First-principles data

crystal	system	functional	surface-modification-induced change in vacuum level relative to the electrostatic potential at the slab center [eV]
β-Si$_{3}$N$_{4}$(10-10) (4.5 NH$_{2}$/nm², 4.5 NH/nm²) after Br substitution of 1.5 NH$_{2}$/nm²	1.32 nm² cell	HSE06//r²SCAN+rVV10	0.68